Computed values

HfNbAl4 [F-43m] / SCAN / mean atomic volume: 16.3 Å^3/atom
CoW2Ta3 [P4/mmm, tetragonal] / RPA@r2SCAN / formation enthalpy: -0.07 eV atom⁻¹
ZrHgCu2Se2Te2 [Fmm2, orthorhombic] / DFT (r2SCAN) (remark: without LO-TO splitting) / highest Γ-point phonon frequency: 256 cm⁻¹
titanium monotelluride [P-6m2, hexagonal] / DFT-PBEsol / θD from elastic constants: 370.4 K